First-principles data

Crystal  Symmetry  Theory  Energy of formation [eV/atom]
MnMo<sub>4</sub>SiB<sub>2</sub>  I4/mcm  DFT-r2SCAN  -0.46